Task: estimate the r2SCAN result for Ag2As2SnS6 (P-3, No. 147).
Answer: theoretical energy gap 0.16 eV